Computed values

Compound & Symmetry & System & Theory & E$_{surf}$ [J/m²] \\
\hline
La$_2$N$_4$W & Fddd & (010) slab, 10.6 Å thin film & PBEsol & 1.33 \\